Simulation summary

[PBE] GaSb2ScSeTe5 [Pm, monoclinic] (remark: doubtful: the cell and its end members may not have kept one structure): energy of mixing from GaSb3SeTe5 and GaSc3SeTe5 in the Pm structure = 6.144 meV/atom